Calculated properties

crystal	symmetry	theory	lowest ω_opt(Γ) (< 0 if imaginary) [cm^-1]
NiPtMo2	Cmmm, no. 65	MACE-MPA-0 (machine-learned potential)	65.59